{"formula": "monoclinic Nb₄Se₃S₅", "sg": "#8", "xc": "MACE-MPA-0 (machine-learned potential)", "remark": "doubtful: it includes the strain energy of another functional's geometry", "mixing enthalpy with respect to P3̄m1 NbSe₂ and P3̄m1 NbS₂ [meV/atom]": -6.040}